{"formula": "C14H12O4S8", "sg": "P-1", "xc": "r2SCAN+rVV10", "average volume per atom [A^3/atom]": 11.9}
{"formula": "Ag₅Hg₄P₈Cl₅", "sg": "C2/m", "xc": "r²SCAN", "average volume per atom [A^3/atom]": 22.2}
{"formula": "Sc₃NiIr₂", "sg": "P4/mmm", "xc": "r²SCAN", "average volume per atom [A^3/atom]": 16.3}
{"formula": "Mg₂SnN", "sg": "P6₃/mmc", "xc": "r²SCAN", "average volume per atom [A^3/atom]": 16.9}